Simulation summary

formula  system  method  remark  O 1s binding energy shift without final-state effects, relative to the O average in the defect-free film [eV]  O 1s BE shift (initial state only, same atom, defective minus pristine) [eV]
low-density non-crystalline InGaZnO4 (mass density 4.75 g/cm³)  O atom (bonded to 1 In, 1 Ga and 1 Zn; 3.48 Å from the defect) at an O vacancy holding one H (charge +1; as H on metal; the missing O was bonded to 1 Ga and 2 Zn; nearest metals Ga at 1.8 Å, Zn at 2.1 Å, Zn at 2.8 Å, In at 3.1 Å and Ga at 3.7 Å)  r2SCAN  not checked against measurements; a learned potential made the glass; without the cell's charged background, about 0.2 eV higher per unit of positive charge; with the core hole its sign may differ  -0.33  0.16